First-principles data

Pd₆InSb in P4/mmm, point defect Va(Pd) (q = 0) (site 2 of 2), 32-atom host supercell, chemical potentials taken from the elemental phases by r2SCAN+SOC (remark: doubtful: it includes the strain energy of another functional's geometry) → formation energy 1.14 eV
GaAlSeS in P3̄m1, point defect Va(S) (q = 0), 32-atom host supercell, chemical potentials taken from the elemental phases by rVV10 (remark: doubtful: the cell, or its vacuum, may be too small for this result) → formation energy 3.07 eV
Zr2Br3Cl3 in P-62m, neutral Zr vacancy, 24-atom cell, from the pure elements by HSE06+D3(BJ) (remark: doubtful: it includes the strain energy of another functional's geometry) → formation energy 1.79 eV
CaAu₆Zn₆ in P6/mmm, point defect Va(Zn) (q = 0), 39-atom host supercell, chemical potentials taken from the elemental phases by PET-OMat-S (machine-learned potential) → formation energy 0.79 eV
Sc₂Se₃ in P3̄1c, point defect Va(Sc) (q = 0) (site 2 of 3), Se-rich environment, 40 atoms per supercell by AM05 (remark: doubtful: it includes the strain energy of another functional's geometry) → formation energy 2.04 eV
Ag₃AsSe₄ in P4̄3m, point defect Ag(Se) (q = 0), 32-atom host supercell, chemical potentials taken from the elemental phases by r2SCAN-L (remark: doubtful: it includes the strain energy of another functional's geometry) → formation energy 0.83 eV
AgS₂ in P2/c, point defect Oᵢ (q = 0), S-rich environment, 24 atoms per supercell by GGA-PBEsol → formation energy -0.74 eV
Fe₃Co₂Ga₃ in R3m, point defect Co(Fe) (q = 0) (next to 6 Co, 1 Fe and 7 Ga), 48-atom host supercell, chemical potentials taken from the elemental phases by r²SCAN (remark: doubtful) → formation energy -0.55 eV